Calculated properties

* grain boundary diffusion of Mn along the Σ3(112)[1$\bar{1}$0] symmetric tilt boundary of fcc Cu: r²SCAN (remark: this method missed its lab check) energy of the substitutional Mn above the most stable state of Mn there 0.00 eV, energy of the pair of substitutional Mn and a vacancy on Cu sites above the most stable state of Mn there 0.74 eV, energy of the Mn interstitial or interstitialcy above the most stable state of Mn there 1.16 eV
* diffusion of Mn along the Cu(111)–TaN(0001) coincidence boundary, with N-terminated WC-type TaN, domain-matched at 4:3 surface unit cells, 30° twist, TaN carrying strains of -0.6% and -0.6%: r²SCAN (remark: this method missed its lab check; an idealized interface) energy of the substitutional Mn above the most stable state of Mn there 0.00 eV, energy of the pair of substitutional Mn and a vacancy on Cu sites above the most stable state of Mn there 0.30 eV
* Mn diffusion along the coincidence interface of Rh(111) with β-Si3N4(0001), matched at 25:3 surface cells, rotated by 30°, Si3N4 strained by 2% and 2%: r²SCAN (remark: this method missed its lab check; an idealized interface) energy of the substitutional Mn above the most stable state of Mn there 0.00 eV, energy of the pair of substitutional Mn and a vacancy on Rh sites above the most stable state of Mn there 0.72 eV, energy of the Mn interstitial or interstitialcy above the most stable state of Mn there 0.46 eV
* Mn diffusion along the Σ3(112)[1$\bar{1}$0] symmetric tilt GB in bcc Mo: GGA-PBEsol (remark: the same calculation in r2SCAN missed its lab check) energy of the substitutional Mn above the most stable state of Mn there 0.00 eV, energy of the pair of substitutional Mn and a vacancy on Mo sites above the most stable state of Mn there 2.70 eV, energy of the Mn interstitial or interstitialcy above the most stable state of Mn there 2.97 eV
* Mn diffusion along the Cu(111)/Al-terminated α-Al$_{2}$O$_{3}$(0001) coincidence interface, domain-matched at 13:4 surface unit cells, 13.9° twist, Al$_{2}$O$_{3}$ carrying strains of -4.2% and -4.2%: RPBE (remark: the same calculation in r2SCAN missed its lab check; an idealized interface; the cell's two interfaces act on each other across the thin layer) energy of the substitutional Mn above the most stable state of Mn there 0.07 eV, energy of the Mn interstitial or interstitialcy above the most stable state of Mn there 0.70 eV